Crystal, Symmetry, System, Method, Result
YGaH, Cmcm, -, vdW-DF-cx, formation energy from the elements -0.73 eV per atom
SbBrF2, P21, -, r²SCAN+D4, net magnetization 0.00 μB/atom
NaScS2, R-3m, -, GW (G₀W₀@r²SCAN), computed bandgap energy 3.40 eV
(301)-oriented Nb4WSi3 surface, I4/mcm, -, r2SCAN, specific surface energy 2.62 J/m2
SnBrF, P21, -, r2SCAN, density 4.31 g/cm^3; cohesive energy 3.44 eV per atom
W2Mo2P3Te2, R3m, -, r²SCAN+D4, shear elastic modulus 55 GPa; Young's modulus E 135 GPa
CuAu-ordered GaAlN2, -, "temperature: 300, mass of: Ga, mass: 27.0", "Boltzmann equation in r²SCAN, with Ga's mass set to 27", "average lattice thermal conductivity at room temperature (BTE, r2SCAN) with the atomic mass of one element changed 236.57 W/(m·K); r2SCAN Boltzmann-transport lattice thermal conductivity κl along the best-conducting direction at room temperature after mass substitution on one element 239.83 W/(m·K); smallest principal component of the lattice thermal conductivity tensor at room temperature from the Boltzmann transport equation with r²SCAN and a modified mass for one element 230.04 W/(m·K); r2SCAN-BTE phonon thermal conductivity anisotropy factor (highest/lowest direction) at room temperature after changing the atomic mass of one element 1.04; orientationally averaged lattice thermal conductivity κl at room temperature with monoisotopic elements and mass substitution on one species (Peierls–Boltzmann equation, r2SCAN) 247.00 W/(m·K); mean phonon Γ/ω at room temperature (r2SCAN BTE, atomic mass of one species altered) 0.20 %"
CoPt, Pmma, "double counting: fixed, bands: r2scan, kelvin: 600", "r²SCAN+DMFT at 600 K with a fixed double counting, paramagnetic, with an assumed rate for phonons", DMFT-calculated specific electrical resistance at 600 K 44 μΩ cm